Calculated properties

Ac1 Ba2 Bi1 O6 (R$\bar{3}$)
functional: DFT (r2SCAN)
D$_{calc}$: 7.57 g/cm^3
energy relative to the most stable decomposition products: -41 meV per atom
E$_{coh}$: 5.25 eV atom⁻¹